Q: What does LDA give for Ti5Ga2Sn (space group Fmmm)?
A: The electronic DOS in a window of about ±0.4 eV centered on the Fermi energy is 1.283 states/eV per atom.

Task: estimate the r2SCAN result for a neutral Sb vacancy (site 1 of 3) in Sr2MgIr3Sb4 (space group P-4m2) (30-atom cell).
Answer: electronic DOS in a window of about ±0.4 eV centered on the Fermi energy 0.532 states/eV per atom